Computed values

crystal, system, functional, remark, (c − c₀)/c₀ expected on cell optimisation [%], strain ⊥ c expected on cell optimisation [%], solute lattice expansion coefficient (linear strain per solute number density) [Å3], computed strain-only band gap change ΔEg on doping [eV]
"Te-doped 4H-SiC (P6₃mc, 0.781% of C sites substituted, 3.8×10²⁰ cm⁻³)", "periodic array of neutral dopants, site beside 4 Si (hexagonal), at the undoped r2SCAN lattice, site symmetry m", DFT-r2SCAN, "not checked against measurements; another form is close in energy, and other methods may prefer it", 0.276, 0.274, 7.26, 0.000
hexagonal ZnO (P63mc) with P substituting for 2.78% of the Zn atoms (1.2×10²¹ cm⁻³), "periodic array of neutral dopants, at the undoped r2SCAN lattice, site symmetry m", DFT-r2SCAN, "not checked against measurements; another form is close in energy, and other methods may prefer it", 0.069, 0.256, 1.65, -0.006